Compound	Symmetry	Theory	Partial DOS of Ba 5d states at E_F per eV and Ba atom	Partial DOS of Pt 5d states at E_F per eV and Pt atom	Partial DOS of Sn 5s states at E_F per eV and Sn atom	Partial DOS of Sn 5p states at E_F per eV and Sn atom	Partial DOS of Sb 5s states at E_F per eV and Sb atom	Partial DOS of Sb 5p states at E_F per eV and Sb atom
barium platinum tin antimonide (Ba2Pt4SnSb3)	P-4m2, no. 115	r2SCAN	0.47	0.35	0.092	0.36	0.049	0.48